At the r²SCAN level, V(Ag)^0 in Ag2Ga2SeS3 (C2) (Ag-rich) shows a formation energy of 0.93 eV.
At the r²SCAN level, V(Al)^0 in ScPtAl (Pnma) (Al-rich) shows a formation energy of 2.49 eV.